Calculated properties

[DFT-PBE] 4H-SiC (space group P63mc), started as P63mc: energy relative to the P3m1 phase = -0.25 meV atom⁻¹